Simulation summary

crystal	method	remark	thermodynamic energy threshold E_thr at 0 K [eV]
reaction Ir(SiH3)(g) + e⁻ → Ir⁻(g) + SiH3⁺(g) + e⁻	PBE0-D3(BJ)//ωB97X-D3(BJ)	not checked against measurements	9.84